First-principles data

Task: estimate the LDA result for SnTi8GeN4O2 [Imm2] (remark: doubtful: it includes the strain energy of another functional's geometry).
Answer: energy of mixing ΔE_mix (reference states: Ti4SnN2O and Ti4GeN2O, both in space group P-6m2) 3.966 meV/atom